DFT results

When Ga at the Mn position in Ca1 F6 Mn1 (space group No. 225) (1-in-4 replacement) is calculated with PBEsol+SOC (remark: doubtful: the moment doesn't fit the electron count, so bands are partly filled on this k-mesh), the total spin moment m_s of the cell is 8.701 μB, the largest atomic spin magnetic moment is 2.495 μB and the largest orbital moment magnitude on any atom is 0.081 μB.

We ran HSE12s on Pd1 Rh2 Ti3 (101) (space group No. 123) (11.2 Å slab) and found that its E_vac − E_F is 3.79 eV.

We ran DFT (r2SCAN) on neutral Mn on the Hf site in Fe1 Hf2 Mn3 (space group No. 166) (24-atom cell, μ_i = μ_i(pure element)) and found that its energy of formation is 1.34 eV.

When aluminum monosulfide (AlS) (space group No. 58) is calculated with PET-MAD-S 1.6 (machine-learned potential), the atomic volume is 22.9 Å³/atom.

When Ni7 V1 (space group No. 225) is calculated with DFT (PBEsol), the N(E) within ~0.4 eV of E_F is 1.426 states/eV per atom, the DOS spin polarization near E_F is -17.66 % and the largest atomic spin magnetic moment is 0.518 μB.

When Cd1 Pb4 S1 Te4 (112̄0) (space group No. 166) (4.4 Å slab) is calculated with hybrid DFT (HSE06), the conduction band minimum below the vacuum level is 3.38 eV.

When the (110) surface of ScRu2Bi (space group Fm-3m) (9.1 Å film) is calculated with DFT (LDA) (remark: doubtful: it includes the strain energy of another functional's geometry), the surface energy γ is 1.87 J/m^2.

When the (110) surface of Zr5RuCo4 (space group P4/mmm) (6.7 Å film) is calculated with DFT (r2SCAN), the mean nearest-neighbour (NN) spacing is 2.699 Å, the distance between the top and bottom atomic planes of the slab is 4.653 Å and the shortest nearest-neighbor distance is 2.589 Å.